formula & system & method & remark & ⟨σ_ion v⟩ for Maxwellian electrons at kT_e = 2 eV [m³/s] & ⟨σ_ion v⟩ for Maxwellian electrons at kT_e = 3 eV [m³/s] & ⟨σ_ion v⟩ for Maxwellian electrons at kT_e = 5 eV [m³/s] & ⟨σ_ion v⟩ for Maxwellian electrons at kT_e = 10 eV [m³/s] \\
\hline
gaseous W(CO)5(NH3) & name: amminepentacarbonyltungsten & binary-encounter-Bethe (BEB) theory on Hartree-Fock orbitals with an ωB97M-V threshold & not checked against measurements; its ionization threshold is unsure; Hartree-Fock's electronic state may differ from DFT's & 1.6e-15 & 7.7e-15 & 3.5e-14 & 1.5e-13 \\